{"formula": "cubic CoMnRhTi", "sg": "F4̄3m, no. 216", "case": "(110) slab, 8.4 Å thick", "xc": "WC", "DOS within ~0.2 eV of E_F [states/eV per atom]": 0.705, "electron spin polarization in an energy window around E_F [%]": -5.18, "maximum spin magnetic moment on a single atom [Bohr magnetons]": 3.521}
{"formula": "monoclinic Au₂Ba₃In₇", "sg": "C2/m, no. 12", "case": "neutral vacancy on the Ba sublattice (16-fold site), 36-atom cell, chemical potentials of the pure elements", "xc": "GGA-PBEsol", "formation energy E_f [eV]": 2.18}
{"formula": "cubic Cu₃LiMnSe₄", "sg": "P4̄3m, no. 215", "case": "Bi at the Mn position, 1/4 substitution", "xc": "GGA-PBEsol", "DOS within ~0.4 eV of E_F [states/eV per atom]": 0.379, "electron spin polarization in an energy window around E_F [%]": 82.23, "net spin magnetisation per cell [Bohr magnetons]": 8, "maximum spin magnetic moment on a single atom [Bohr magnetons]": 2.868}
{"formula": "Hf5Ti2C7", "sg": "P-1", "case": "neutral C interstitial, 42-atom cell", "xc": "vdW-DF3-opt2", "DOS within ~0.4 eV of E_F [states/eV per atom]": 0.168}
{"formula": "NaYP2S6", "sg": "P-1", "xc": "GAM", "computed maximum bandgap in the neighbourhood of the Fermi energy [eV]": 2.727, "computed HOMO-LUMO gap [eV]": 2.727}
{"formula": "Cs3ClBr2", "sg": "P-3m1", "case": "neutral Cs vacancy (next to 3 Br and 3 Cl), 24-atom cell, from the pure elements", "xc": "SOGGA", "remark": "doubtful: it includes the strain energy of another functional's geometry", "formation energy E_f [eV]": 4.86}
{"formula": "orthorhombic Bi₃O₄Se₂Y", "sg": "Amm2, no. 38", "xc": "SevenNet-l3i5 (machine-learned potential)", "formation energy [eV/atom]": -1.50}
{"formula": "orthorhombic Al₃Ti₄", "sg": "Cmmm, no. 65", "xc": "GGA-PBEsol", "DOS within ~0.4 eV of E_F [states/eV per atom]": 0.689}